DFT results

Q: What does HSE06 hybrid DFT give for HgZn3SeTe3 in R3m, #160?
A: The calculated widest gap near the Fermi level is 0.474 eV and the calculated gap between filled and empty levels is 0.474 eV.

Q: What does HSE06+D3(BJ) give for a substitutional carbon impurity at the gallium site (C_Ga) in β-GaS in P63/mmc, #194 (6.25% C doping)?
A: The calculated widest gap near the Fermi level is 0.724 eV and the calculated gap between filled and empty levels is 0.000 eV.
In experiments on undoped GaS (P63/mmc), the band gap is 2.5 eV.

Q: What does HSE06 hybrid DFT give for the neutral mercury vacancy (V_Hg) (next to 1 Se and 3 Te) in Hg2Zn5Se2Te5 in P1, #1 (supercell size: 28 atoms) (remark: doubtful: the run may have ended in a false, metastable or unconverged electronic or spin state)?
A: The calculated widest gap near the Fermi level is 1.170 eV and the calculated gap between filled and empty levels is 0.000 eV.

Task: estimate the BLYP result for CsH2N in P1, #1.
Answer: calculated widest gap near the Fermi level 1.687 eV and calculated gap between filled and empty levels 1.687 eV

Q: What does DFT-LDA give for a substitutional nitrogen impurity at the oxygen site (N_O) in Zn2BiSbO6 in R-3, #148 (1 in every 18 substituted) (remark: doubtful)?
A: The calculated widest gap near the Fermi level is 1.651 eV.

Task: estimate the DD-r2SCANH result for MgPbBr4 in P2/m, #10.
Answer: calculated widest gap near the Fermi level 4.723 eV and calculated gap between filled and empty levels 4.723 eV

Q: What does HSE06+D3(BJ) give for a substitutional magnesium impurity at the gallium site (Mg_Ga) (next to 1 In and 3 Se) in InGaSe2 in P-6m2, #187 (1 in every 12 substituted)?
A: The calculated widest gap near the Fermi level is 0.753 eV, the calculated gap between filled and empty levels is 0.130 eV, the net spin moment of the cell is 1 μB and the largest spin moment on one atom is 0.137 μB.

Task: estimate the HSE06 hybrid DFT result for C substituting for Si in MgCu2SiSe4 in Pmn21 (1 in 4).
Answer: calculated widest gap near the Fermi level 1.926 eV and calculated gap between filled and empty levels 1.926 eV